First-principles data

According to r²SCAN, trigonal SrZrRuO<sub>6</sub> (space group P-31c, no. 163) has a Sr 4d contribution to N(E<sub>F</sub>) in states per eV per Sr atom of 0.081, a Zr 4d contribution to N(E<sub>F</sub>) in states per eV per Zr atom of 0.076, a Ru 4d contribution to N(E<sub>F</sub>) in states per eV per Ru atom of 1.92 and an O 2p contribution to N(E<sub>F</sub>) in states per eV per O atom of 0.50.
At the r²SCAN level, tetragonal RbNbO<sub>3</sub> (space group P4mm, no. 99) shows a bulk modulus B<sub>0</sub> of 62 GPa.